Computed values

Compound, Symmetry, System, Functional, Remark, Result
gaseous Ca(O2CH)2, -, name: bis(formato)calcium, CCSD(T)//ωB97X-D3(BJ), not checked against measurements, ionisation energy (vertical) 11.20 eV; adiabatic ionization energy (rearranged cation) 10.00 eV; EA (adiabatic) 0.34 eV; vertical electron detachment energy of the anion 0.74 eV
amorphous Si3N4 with 4.3 NH2 and 4.3 NH per nm², -, "bis(ethylcyclopentadienyl)ruthenium adsorbed on a full inhibitor layer of acetylacetone (enol) (bound by Hacac + NH2* → C5H7O2* + NH3; 3.4 per nm²), less one molecule per cell,, 1.16 nm² cell", transition-state theory on optB88-vdW//r2SCAN+rVV10, not checked against measurements; one patch of a glass that a learned potential made; the slab has a lower form; with estimated vibrations, "Arrhenius activation energy of molecular desorption at 250 °C 0.98 eV; log10[k_des,mol (s⁻¹)] at 150 °C 6.6; log10[k_des,mol (s⁻¹)] at 250 °C 8.8; log10[k_des,mol (s⁻¹)] at 350 °C 10.3"
TiCl₄ + SiH(CH₃)₃ → TiHCl₃ + SiCl(CH₃)₃ (gas-phase ligand exchange), -, -, ωB97X-D3(BJ), -, "new Ti–H bond length in the first product 1.65 Å; MBO of the newly formed Ti–H bond in product 1 0.97; Ti Hirshfeld charge (first product) 0.44 e; distance between the newly bonded Si and Cl atoms in the second product 2.08 Å; Si-Cl Mayer BO (bond formed, product 2) 1.09; Hirshfeld charge at the Si center of the second product 0.39 e"
gaseous Ru(CO)4(SMe2), -, name: tetracarbonyl(dimethyl sulfide)ruthenium, B2GP-PLYP-D3(BJ)//ωB97X-D3(BJ), not checked against measurements, ionisation energy (vertical) 7.99 eV; adiabatic ionization energy 7.07 eV; adiabatic electron affinity (optimised anion fragmented but still loosely held together) 0.99 eV; vertical detachment energy (VDE) of the anion as a loosely bound fragment complex 3.20 eV
3C-SiC, F-43m, "Sb on Si's site, charge +1, no free-carrier scattering, 1e20 defects/cm³", PBEsol (partly with r2SCAN force constants) + T-matrix and Boltzmann transport, "the same calculation in r2SCAN missed its lab check on dopants that give free carriers; from a small supercell, whose images affect the defect strongly", mean phonon-defect scattering rate at 2 THz (mass perturbation only) 1.1 ns⁻¹; mean phonon-defect scattering rate at 3 THz (mass perturbation only) 9.8 ns⁻¹; mean phonon-defect scattering rate at 4 THz (mass perturbation only) 86 ns⁻¹; mean phonon-defect scattering rate at 6 THz (mass perturbation only) 220 ns⁻¹; mean phonon-defect scattering rate at 8 THz (mass perturbation only) 74 ns⁻¹; mean phonon-defect scattering rate at 12 THz (mass perturbation only) 63 ns⁻¹
bare Co(0001), -, "C atom (bonded to 3 H and N; one of 2 alike) of intact adsorbed SiMe3(NMe2), coverage 1.19 per nm²", PBEsol ΔSCF on r2SCAN+rVV10 geometries, "its lab check passed, but had no case like this", "EB(C 1s) (EF = 0, calibrated to one experimental line) 285.41 eV"
clean (010) facet of β-Ga₂O₃, -, "ligand transfer O* + CCl4 → O-CCl3* + Cl*, which hands Cl to a top Ga atom (originally bonded to 3 O), periodic surface cell, 1.37 nm² in area", HSE06-D3(BJ)//r2SCAN+rVV10, "not checked against measurements; its electronic state is in doubt; the path was followed in a higher electronic state; the surface is metastable, as it has a lower form", "Ea from the adsorbed state 0.62 eV; energy of the transition state relative to the isolated reactants -0.24 eV; activation energy of the reverse reaction 2.88 eV; Ea,overall (largest rise from any state to a later one) 0.62 eV"
amorphous InGaZnO_x (In/Ga/Zn molar ratio 2/1/1), -, "In atom (bonded to 6 O; 3.76 Å from the defect) at an O vacancy holding one H (charge +1; as H on metal; the missing O was bonded to 1 In, 1 Ga and 1 Zn; nearest metals Zn at 1.7 Å, In at 2.1 Å, Ga at 2.5 Å, Ga at 3.0 Å and Zn at 3.6 Å)", HSE06 on r2SCAN geometries, "such values missed their lab check, which had only other elements; a learned potential made the glass; includes a lasting rearrangement of the glass", ¹¹⁵In NQCC (C_Q) -217 MHz
Sr-doped tetragonal (P42/nmc) Hf₀.₅Zr₀.₅O₂ with Sr on 3.12% of cation sites and compensating vacancies on 1.56% of O sites, -, "epitaxial constraint: polar phase (111), biaxial strain -2%, orientation of lowest energy for this phase, 1 SQS, Zr₁₆Hf₁₅SrO₆₃", LDA, "the same calculation in r2SCAN+rVV10 missed its lab check; the tetragonal cell is distorted, and is tetragonal only on average", "mean static dielectric constant at fixed strain 26.9; clamped out-of-plane static dielectric constant, with the fourfold axis tilted about 55° from the normal 28.3; minimum principal static dielectric constant (clamped, constant strain) 23.0; middle principal static relative permittivity at fixed strain 28.2; largest principal static relative permittivity ε^S 29.3"
amorphous In-Ga-Zn oxide (In:Ga:Zn = 3:1:2), -, "O atom (neighbours In at 2.11 Å (which has 6 O), In at 2.17 Å (6 O), In at 2.19 Å (5 O), Zn at 2.23 Å (5 O)), defect-free, quenched sample 3, 1 eV broadening, energy scale calibrated to ZnO's measured peak", LAK with a full core hole on r2SCAN geometries, not checked against measurements; a learned potential made the glass, "O K-edge XAS peak cross-section (1st of 4 peaks) 0.82 Mb; O K-edge XAS intensity at the top of peak 2 of 4 (as a cross section) 0.72 Mb; O K-edge XANES intensity at the top of peak 3 of 4 (as a cross section) 0.76 Mb; σ_peak (O K-edge, peak 4 of 4) 0.79 Mb"
wurtzite GaN with Y on 33.3% of the cation sites, -, "(0001) film at +1% biaxial strain, one quasi-random Ga32Y16N48 cell, uniform polarization reversal through the layered hexagonal structure", r²SCAN, the same calculation in r2SCAN+rVV10 missed its lab check; real films switch at far lower fields, "Ec,int from the path's maximum slope, forward direction 26.0 MV/cm; backward-switching intrinsic Ec, from the steepest gradient of the energy–polarization path 26.3 MV/cm"
bare Mo(110), -, "band of the twist of CH2 bonded to C and S (mixed with the rock of CH3 bonded to C; one mode per cell) at the reacting site after the step EtSH → SEt* + H* (EtSH dissociates at a bond to H), 1.1 nm² cell", rev-vdW-DF2, not checked against measurements; the product may have lower forms, out-of-plane IR intensity per cell 0.4 km/mol
tetragonal N₂TaTi, "I4₁/amd, no. 141", "Coᵢ, ordered alloy", r²SCAN, not checked against measurements, solution energy of Co relative to bulk Co 5.49 eV
amorphous AlOF, -, "reaction Al* + 3 F* + Sn(acac)2(g) → Al vacancy + AlF2(acac)(g) + SnF(acac)(g) at a top Al atom (originally bonded to 4 F and 2 O), in a rebuilt form of the surface, 1.39 nm² cell", RPBE//r2SCAN+rVV10, r2SCAN+rVV10 missed its lab check on which materials etch; one site of one small amorphous model, net reaction energy per atom removed 1.59 eV
O atom elimination from SO₂Cl upon gas-phase electron capture to leave the SOCl⁻ anion, -, -, PBE0-D3(BJ)//ωB97X-D3(BJ), not checked against measurements; a ground state's spin is unsure, thermochemical threshold at 0 K 1.89 eV
H₂S adsorbed on AlN(101̄0) with one OH on each top Al and one H on each top N, -, "adsorbed as the whole molecule, 1.08 per square nanometre", RPBE-D3//r2SCAN+rVV10, "not checked against measurements; the surface is metastable, as it has a lower form", adsorption energy E_ads (negative = exothermic) -0.36 eV
(101) face of alpha-cristobalite SiO₂ carrying 4.9 hydroxyls per square nanometre as single silanols, -, "Hf atom (in C2H8AlHfO3; bonded to 3 O, and to 2 O of the surface) of the adsorbed product of the step Hf-O-H* + AlMe3 → Hf-O-AlMe2* + CH4 (earlier: HfCl4 binds at O-H and loses Cl as HCl, then H2O replaces the grafted group's Cl with OH, releasing HCl (three times)), coverage = 0.61/nm2", PBEsol ΔSCF on r2SCAN+rVV10 geometries, "its lab check passed, but had no case like this; its calibration, in a metal, may not carry over; the product may have lower forms; less sure for a transition metal in a compound", "Hf 4f7/2 core-level binding energy (CLBE, from the surface's pre-adsorption vacuum level, aligned to one measured peak) 22.54 eV"
hydrogenated a-Si containing 10 atomic percent hydrogen (represented by H₁₂Si₁₀₈), -, "reaction Si-Si + H2 → Si-H + H-Si of one molecule with one Si-Si bond, at one 2.43 Å bond picked for a low product, with the attacked Si bonded to 4 Si, and the leaving Si to 4 Si at angles of 62°, 91° and 119° to the bond", transition-state theory on r2SCAN+rVV10, not checked against measurements; a learned potential made the glass; the highest of 2 saddles; a higher saddle may lie on the way; no tunnelling or back reaction, "log10(A/s⁻¹) at 25 °C (ZPE term included in A) 12.8; lg k at 400 °C (rate constant k in s⁻¹, reactant molecule already beside the bond) 4.0; log10(A/s⁻¹) at 400 °C (ZPE term included in A) 12.5; lg k at 900 °C (rate constant k in s⁻¹, reactant molecule already beside the bond) 7.5; log10(A/s⁻¹) at 900 °C (ZPE term included in A) 12.3"
amorphous InGaZnO₄ surface with an OH density of 6.9 nm⁻², -, "reaction O-SiH2(NEt2)* + H2O → O-SiH2(OH)* + HNEt2 (co-reactant's ligand exchange; following O-H* + SiH2(NEt2)2 → O-SiH2(NEt2)* + HNEt2; the grafted Si is bonded to one O of the surface), slab model with a 1.16 nm² lateral cell", transition-state theory on ωB97M-V//r2SCAN+rVV10, r2SCAN+rVV10 missed its lab check on barriers; a lower path may exist; one patch of a glass that a learned potential made, log10 of the rate in s⁻¹ per unoccupied site for gas-phase reactant at 1 Torr crossing the barrier at 100 °C -1.2; log10 of the rate in s⁻¹ per unoccupied site for gas-phase reactant at 1 Torr crossing the barrier at 200 °C -0.7; log10 of the rate in s⁻¹ per unoccupied site for gas-phase reactant at 1 Torr crossing the barrier at 300 °C -0.4; log10 of the rate in s⁻¹ per unoccupied site for gas-phase reactant at 1 Torr crossing the barrier at 400 °C -0.2; log10(k/s⁻¹) from the adsorbed state at 100 °C 0.0; log10(k/s⁻¹) from the adsorbed state at 200 °C 2.5
wurtzite ZnO with Cd on 4.17% of the cation sites, -, "stress-free, one quasi-random Zn46Cd2O48 cell", PBEsol, not checked against measurements, ε⊥(0) relative to c at fixed strain 10.29; ε33^S (static) 11.12
reaction Ru(tmm)(CO)3* → Ru(tmm)(CO)2* + CO* on Ru(0001), -, tmm: trimethylenemethane, harmonic transition-state theory on optB88-vdW//rev-vdW-DF2, the same calculation in rev-vdW-DF2 missed its lab check on barriers; the saddle is mainly another motion than the bond's breaking, "log10 of the forward rate coefficient in s⁻¹ at 200 °C 9.4; log10 of the forward rate coefficient in s⁻¹ at 300 °C 9.9; log10 of the forward rate coefficient in s⁻¹ at 400 °C 10.2; lg(k_rev/s⁻¹) at 300 °C, site-normalised, unit coverages 1.8; log10 of the reactive sticking coefficient at 300 °C 0.0"
"HfO₂(001) (monoclinic, clean surface)", -, "ordered monolayer of the phosphonic acid C10H6F17O3P (R-PO(OH)2 → RPO3H* + H*, R = 1H,1H,2H,2H-perfluorodecyl, H* on a surface anion), 1.9 molecules per square nanometre, with 1 in the computational cell", rev-vdW-DF2, "this kind of calculation missed its lab check; protons moved, so the layer isn't quite the equation's product; includes a rearrangement of the surface; the reference surface relaxed to a lower form", "coating thickness t (highest atom of the surface before coating to highest atom of the monolayer, H ignored) 8.9 Å"
the first transition state in the aqueous cleavage of the Ga-O bond of Ga(OH)F(H2O)-OGa(OH)2(H2O) (a cluster model of Ga2O3) by HF, -, "3 further explicit waters, etchant at 1 mol/L, a path on which the metal first binds the new group; at this point: Ga-F forms and 2 H transfers", B3LYP-D4/C-PCM, -, Ga–O distance to the leaving group 1.913 Å; imaginary frequency (absolute value) 111 cm-1; forming Ga–F bond distance 2.423 Å; angle between the forming bond and the leaving-group bond 83 degrees
amorphous Si2N2O, -, "reaction Si-N + H2O → Si-OH + H-N of one molecule with one Si-N bond, at the bond with the lowest transition state found", PBE0-D3(BJ) on r2SCAN+rVV10 geometries, "barely checked against measurements; a learned potential made the glass; probably about 0.2 eV too low, to judge by coupled cluster on molecules", activation energy Ea from the lowest-energy pre-reaction state at the bond 0.38 eV
the gas-phase dissociation SnF2 → SnF + F, -, -, r2SCAN-D4//ωB97X-D3(BJ), not checked against measurements, ΔE_diss(0 K) 5.26 eV
amorphous InGaZnO_x (In/Ga/Zn molar ratio 1/1/2), -, "O atom (bonded to 1 In, 1 Ga and 2 Zn; 3.11 Å from the defect) at interstitial H (charge -1; as H on metal; nearest metals Ga at 1.6 Å, Ga at 2.4 Å, In at 2.4 Å, Zn at 2.5 Å and Zn at 3.2 Å)", r²SCAN, "not checked against measurements; a learned potential made the glass; usually not the lowest form at this charge; without the cell's charged background, about 0.2 eV higher per unit of positive charge; with the core hole its sign may differ", "O 1s binding energy shift without final-state effects, relative to the O average in the defect-free film 0.25 eV; initial-state O 1s core-level binding energy shift relative to the same atom in the defect-free structure 0.17 eV"
•Si≡Si3 defect near the HfO₂/Si(001) interface, -, "0.6 Å into the Si from interface 1, the upper (001) face of Si against HfO2, total charge 0, reaction: Si• + H2O → Si-OH + H", r2SCAN+rVV10 + transition-state theory with a kT/h prefactor, "one path at one site in one model; the released atom ends up bonded, not free; an end point may not be fully relaxed; more than one step, with one saddle converged; not checked against measurements", "common logarithm of the forward rate coefficient in s⁻¹, with zero-point correction, at 125 °C -2.9; common logarithm of the forward rate coefficient in s⁻¹, with zero-point correction, at 400 °C 3.8; log10 of the backward rate constant in s⁻¹, including ZPE correction, at 125 °C -1.1; log10 of the backward rate constant in s⁻¹, including ZPE correction, at 400 °C 4.9"
Al in place of one Cu atom 5.4 Å below the Cu(100) surface, -, -, rev-vdW-DF2, -, height h of Al above the top atoms of the bare surface -5.33 Å; Al offset from the lattice site 0.03 Å; shortest Al–Cu distance 2.56 Å; atoms-in-molecules (AIM) charge of aluminum 1.53 e; greatest distance moved by a host atom 0.08 Å
aqueous reaction of [Si(C₂O₄)(OH)₃]⁻ with H₂O to give [Si(C₂O₄)(OH)₄]²⁻ and H⁺, -, "ligand, in any protonation state: oxalate", LC-ωPBE-D3(BJ)/SMD//B3LYP-D4 with no outer waters and a literature proton hydration energy, the same calculation in ωB97M-V/SMD missed its lab check; the method's mean absolute error on like measurements is 4.1 log units, acidity constant pK_a at 25 °C 15.5
gas-phase dissociative ionization e⁻ + phenol → Ph + OH⁺ + 2 e⁻, -, -, B2GP-PLYP-D3(BJ)//ωB97X-D3(BJ), this method's mean absolute error is over its lab check's limit, thermochemical threshold at 0 K 17.64 eV
"NMe3 adsorbed on hydroxylated α-Al2O3(0001), with 15.3 bridging OH per nm²", -, "adsorbed as the whole molecule, 0.73 per square nanometre", r2SCAN+rVV10, not checked against measurements, adsorption energy E_ads (negative = exothermic) -0.65 eV
molybdenum substituted for silicon at the (114)[11̄0] symmetrical tilt grain boundary in C11b-structured MoSi₂, -, boundary-plane supercell of 0.81 nm² containing one antisite atom, r²SCAN, not checked against measurements, solute segregation energy to the energetically preferred site from a substitutional site in bulk MoSi₂ (negative if bound) -3.17 eV